Computed values

At the PBEsol on rescaled r2SCAN geometries level, Cl_i migration in hexagonal tungsten carbide (WC) in P-6m2 (at the energy minimum Cl displaces one C atom and sits on its lattice site) (remark: not checked against measurements; the small cell strains the interstitial, raising its energy; the small cell strains the saddle, raising its energy; a lower path may have been missed) shows a migration barrier for diffusion in three dimensions (without zero-point energy) of 4.73 eV and a migration barrier for diffusion in three dimensions (with zero-point energy from r2SCAN) of 4.72 eV. According to RPBE on rescaled r2SCAN geometries, C_i migration in cubic silver (Ag) in Fm-3m (remark: the same calculation in r2SCAN missed its lab check on diffusivities) has a migration barrier for diffusion in three dimensions (without zero-point energy) of 0.82 eV and a migration barrier for diffusion in three dimensions (with zero-point energy from r2SCAN) of 0.80 eV. At the RPBE on rescaled r2SCAN geometries level, P_i migration in cubic platinum (Pt) in Fm-3m (remark: not checked against measurements; run without spin, though r2SCAN would give the crystal moments; the small cell strains the saddle, raising its energy) shows a migration barrier for diffusion in three dimensions (without zero-point energy) of 1.03 eV and a migration barrier for diffusion in three dimensions (with zero-point energy from r2SCAN) of 1.01 eV. At the RPBE on rescaled r2SCAN geometries level, Br_i migration in tetragonal Ru2Al3 in I4/mmm (remark: not checked against measurements; the small cell strains the interstitial, raising its energy; the small cell strains the saddle, raising its energy; reaching this path from the most stable site may cost more) shows a migration barrier for diffusion in three dimensions (without zero-point energy) of 2.82 eV and a migration barrier for diffusion in three dimensions (with zero-point energy from r2SCAN) of 2.81 eV. According to PBEsol on rescaled r2SCAN geometries, H_i migration in hexagonal tantalum disilicide (TaSi2) in P6222 (remark: not checked against measurements) has a migration barrier for diffusion in three dimensions (without zero-point energy) of 0.50 eV and a migration barrier for diffusion in three dimensions (with zero-point energy from r2SCAN) of 0.47 eV. At the r²SCAN level, S_i migration in hexagonal tantalum nitride (TaN) in P-62m (at the energy minimum S displaces one N atom and sits on its lattice site) (remark: not checked against measurements; the small cell strains the interstitial, raising its energy; the small cell strains the saddle, raising its energy; a lower path may have been missed) shows a migration barrier for diffusion in three dimensions (without zero-point energy) of 5.37 eV and a migration barrier for diffusion in three dimensions (with zero-point energy) of 5.35 eV. At the r2SCAN+rVV10 on rescaled r2SCAN geometries level, He_i migration in cubic purple plague (AuAl2) in Fm-3m (via a kick-out step in which He replaces a lattice Al atom) (remark: not checked against measurements) shows a migration barrier for diffusion in three dimensions (without zero-point energy) of 2.38 eV and a migration barrier for diffusion in three dimensions (with zero-point energy from r2SCAN) of 2.35 eV.